Calculated properties

At the HSE06+SOC level, the Ge₀.₀₆₂₅Si₀.₉₃₇₅–Ge₀.₂₅Si₀.₇₅ heterointerface on a (001) Ge substrate shows a conduction band step from Ge0.0625Si0.9375 to Ge0.25Si0.75 of 0.151 eV, a valence band step from Ge0.25Si0.75 to Ge0.0625Si0.9375 of -0.083 eV, a calculated Eg(Si₀.₉₃₇₅Ge₀.₀₆₂₅) of 0.468 eV and a calculated Eg(Si₀.₇₅Ge₀.₂₅) of 0.537 eV.